Calculated properties

Formula, Space group, Method, Result
SnGe3Se4, Pmmm, mBEEF, optical reflectivity at a wavelength of 589 nm 67.33 %; 589 nm refractive index 5.495; imaginary part of the refractive index at 589 nm 5.010; 193 nm refractive index 0.726; imaginary part of the refractive index at 193 nm 1.370
InAl3N2P2, P3m1, HSE, theoretical E_gap 0.41 eV
Ag4InSnSb2, P-4m2, HSE, electronic density of states near the Fermi level (within about 0.2 eV) 0.267 states/eV per atom
manganese copper silicide (MnCuSi2), P2_1, GGA-PBEsol, cell volume per atom 11.5 A^3/atom